With PBEsol on HSE06 geometries, we obtain for a Zn–Zn defect pair (Zn<sub>Sn</sub>–Zn<sub>Sn</sub>) in cassiterite (tin dioxide) (charge -3, spin 1/2, about Cs symmetry, nucleus: Sn with 6 O at 2.02 to 2.09 Å, 4.84 Å from the atom with the most spin, mean of 2 alike) (remark: a mean over unlike nuclei or directions; another electronic state than HSE06's; the isotropic part lacks core polarization) an isotropic ¹¹⁹Sn hyperfine coupling constant A<sub>iso</sub> of 19.2 MHz and an A<sub>dip</sub>(¹¹⁹Sn) (A∥ = A<sub>iso</sub> + 2A_dip) of -0.88 MHz.